{"compound": "Li4TaN3", "space_group": "Ibca", "method": "r2SCAN meta-GGA", "ΔH_f [eV per atom]": -1.05}